Computed values

YCuF2Cl2 [P4mm] was studied in PBE+D3(BJ) (remark: doubtful), where its hole mass (harmonic mean over directions) equals 1.061 m_e.
zinc-blende BP [F-43m] was studied in r2SCAN+rVV10, where its mean electron mass equals 0.30 electron masses. Experiment gives it an electron mass of 0.67 m_e (zincblende, 300 K).